DFT results

- Ag2 Sr1 Te2 (P3̄m1): HISS calculated band gap 2.1 eV
- Ag1 As1 K1 Rb1 (P2₁/m): hybrid DFT (HSE06) calculated band gap 1.7 eV
- K2 S6 Ta1 Zr1 (Fm3̄m): hybrid DFT (HSE06) calculated band gap 0.0 eV
- C₃H₁₂AlN (R3m), external pressure of 3 GPa: GW (G0W0@PBEsol) calculated band gap 8.1 eV
- Ca3 Nb2 O9 Ti1 (P3̄m1): hybrid DFT (HSE06) calculated band gap 0.0 eV
- F2 Te1 Th1 (Pmmn): SCAN+rVV10 calculated band gap 1.6 eV
- S2 Se1 Zn3 (P4̄m2): hybrid DFT (HSE06) calculated band gap 2.9 eV
- InGaAl2Sb4 (P222), +2.25% shear strain between [010] and [100]: WC calculated band gap 0.0 eV